MgZnSSe [No. 123] by PBEsol => formation energy from the elements -0.92 eV per atom
Zn$_2$SnO$_4$ [No. 122] by HSE06 => formation energy from the elements -1.47 eV per atom
Li5H4F [R-3m] by SCAN (remark: doubtful: it includes the strain energy of another functional's geometry) => formation energy from the elements -1.05 eV per atom
Te2As2S [R-3m] by r2SCAN+D3(BJ) => formation energy from the elements -0.05 eV per atom